First-principles data

Crystal & Functional & Remark & Result \\
\hline
P4/nmm WO3(001) on Cmc21 K2S3(010) & r2SCAN+rVV10 & - & work of separation 0.584 J/m²; shortest distance across 2.68 Å; interface dipole 3.61 eV \\
Ba on CdS(000$\bar{1}$) & r²SCAN & - & interface energy -4.83 J/m² \\
YOF(0001)–V(110) interface & r2SCAN+rVV10 & this method failed a lab check: a work of adhesion's change between two substrates & work of separation 0.700 J/m²; work of adhesion (at most twice the metal's surface energy) 0.703 J/m²; contact angle 139 degrees \\
PtSi on Ga$_{2}$AsSb(001) & r²SCAN & - & interface energy 0.533 J/m² \\
BaS(100) [Fm$\bar{3}$m]/SrO$_{2}$(001) [I4/mmm] junction & r2SCAN+rVV10 & - & work of separation 0.449 J/m²; shortest distance across 2.71 Å; interface dipole -0.0458 eV \\
Ibam Ba2ZnBi2(010) on P-1 Ca2V2O7(101) & r2SCAN+rVV10 with HSE06 band edges & - & valence offset (film less substrate) 4.33 eV; conduction offset (film less substrate) -0.143 eV \\
RuO$_{2}$(100) [P4$_{2}$/mnm]/MoTe$_{2}$(0001) [P6$_{3}$/mmc] junction & r2SCAN+rVV10 & - & shortest distance across 3.07 Å; interface dipole 0.891 eV \\
TaSi$_{2}$ on InAs(001) & r²SCAN & - & interface energy 1.48 J/m² \\
monolayer SiH stacked on monolayer HfS$_{2}$ & HSE06 with r2SCAN's spin-orbit shift & - & calculated lower sheet's gap 2.01 eV; calculated upper sheet's gap 2.91 eV \\
CdF$_{2}$(110) [Fm$\bar{3}$m]/MoO$_{3}$(100) [Pnma] interface & r2SCAN+rVV10 with HSE06 band edges & - & valence offset (film less substrate) 1.16 eV; conduction offset (film less substrate) 3.18 eV \\
Re(0001) on Zr-ended Zr2SnC(0001) (211 MAX structure) & r2SCAN+rVV10 & - & work of separation 4.65 J/m²; work of adhesion (at most twice the metal's surface energy) 4.65 J/m²; contact angle 63.2 degrees; spacing 2.48 Å \\
Hf-terminated SrHfO$_{3}$(101)–V(110) interface & r2SCAN+rVV10 with HSE06 band edges & - & electron barrier 1.66 eV \\